Simulation summary

Ca2Pb (P63/mmc); DFT (r2SCAN); magnetization M 0.00 μB per atom
Sr5Au4 (P2_1/c); DFT (PBEsol); magnetization M 0.00 μB per atom
Nd2TiO5 (Pnma); DFT (r2SCAN) (remark: 4f moments left out); magnetization M 0.00 μB per atom
potassium hexafluorophosphate (R-3); r2SCAN+rVV10; magnetization M 0.00 μB per atom
BaPd3In2 (P6mm); DFT (r2SCAN); magnetization M 0.00 μB per atom
CsIn6Sn (R-3m); DFT (r2SCAN); magnetization M 0.00 μB per atom
LiTiCoSi (F-43m); r2SCAN+rVV10; magnetization M 0.00 μB per atom
Ba2Y6Mg7 (I4/mmm); DFT (r2SCAN); magnetization M 0.10 μB per atom